Computed values

- Cs3YF6 (space group P-1), Cl_{F} center (site 1 of 3), 1 in 18: PBEsol energy of substitution 1.79 eV
- Mg2Hf2Pt3 (space group R3m), Pb_{Mg} center (13-fold site), 1 in 8: r²SCAN+SOC (remark: doubtful: it includes the strain energy of another functional's geometry) energy of substitution 1.77 eV
- In2GaP3 (space group P2_1), Zn_{Ga} center, 1 in 4: r²SCAN+D3(BJ)-ATM energy of substitution 0.98 eV
- CdZn3S3Se (space group Pma2), Cu_{Cd} center, 1 in 4: PBEsol energy of substitution 1.21 eV
- Pt3TeS4Se, I_{S} center (site 1 of 2) in a sheet, 1 in 16: PET-MAD-S 1.6 (machine-learned potential) energy of substitution 0.24 eV
- Ti4Cu2O (space group Fd-3m), Ni substituting for Cu, 1 in 8: HSE06 energy of substitution -0.92 eV
- 2H-tungsten(IV) selenide, Ni_{W} center, 1 in 18: r²SCAN+rVV10 (remark: doubtful: it includes the strain energy of another functional's geometry) energy of substitution 3.57 eV
- WMo3S3Se5 (space group Pm), Cl_{S} center (site 1 of 3), 1 in 6: SevenNet-l3i5+D3(BJ) (machine-learned potential) energy of substitution 0.24 eV
- HfGeSi2O8 (space group Cmm2), S_{O} center (next to 1 Ge, 1 Hf and 1 Si), 1 in 16: r²SCAN+D3(BJ) energy of substitution 4.50 eV
- Pt5S4Se3Te3 (space group P1), P_{S} center (site 4 of 4), 1 in 8: HSE06+D3(BJ) energy of substitution 0.43 eV
- VPt3 (space group Pm-3m), Cr substituting for Pt, 1 in 24: HSE06 energy of substitution 0.34 eV
- La5Si3O (space group Fmmm), Ga substituting for Si (9-fold site), 1 in 12: SevenNet-0 (machine-learned potential) energy of substitution 0.40 eV